Computed values

Formula	Space group	Method	Shear modulus [GPa]	Young's modulus of elasticity [GPa]	Poisson's ratio	Density [g cm⁻³]	Incompressibility K [GPa]	Universal anisotropic index	lab value
Sc2PdIn	P4/mmm	r2SCAN	36.3	96.0	0.32	6.39	89.8	1.2	-
SrV2(P2O7)2	P-1	r2SCAN+U	39.7	101	0.27	3.44	61.6	2.4	-
Hf6AuAl2	P-62m	r2SCAN	70.4	179	0.27	12	128	0.12	-
chalcopyrite ZnSnP2	I-42d	r2SCAN	43.7	109	0.25	4.52	73.6	0.55	density = 4.527 g/cm³ (chalcopyrite, X-ray), bulk modulus = 69.4 GPa (chalcopyrite, 298 K)
SmRu2CP	Cmcm	r2SCAN	87.8	230	0.31	8.82	198	0.26	-
Sc2MgCu	P4/mmm	r2SCAN	35.7	90.3	0.26	3.63	62.7	1.3	-
ScZrRhZn	P4mm	r2SCAN	38.1	103	0.36	7.12	120	2.1	-
BaRuRhGe2	I-4m2	r2SCAN	48.5	118	0.22	7.64	61.8	0.98	-
Ni12Ga3Si	P4/mmm	r2SCAN	98.7	256	0.30	8.96	211	0.83	-
Ba6SbTe2I3	C2/m	r2SCAN+rVV10	14.8	37.8	0.27	5.08	27.8	2.9	-
BaLaAg5Al5	Pmmm	r2SCAN	43.0	109	0.27	6.32	78.6	0.08	-
BiMg2O2(PO4)	Cmcm	r2SCAN	49.5	127	0.28	5.19	93.4	1.0	-
NbNi2Al3	P4/mmm	r2SCAN	87.7	224	0.28	6.05	168	0.78	-
VAsTe4	C2/m	r2SCAN+rVV10	14.2	37.0	0.30	6.26	26.1	6.5	-
Ca3Ni4Ga2	C2/m	r2SCAN	29.9	78.7	0.32	4.94	70.1	0.89	-
Sr2TaNbO6	Fm-3m	r2SCAN	89.5	233	0.30	6.88	193	0.87	-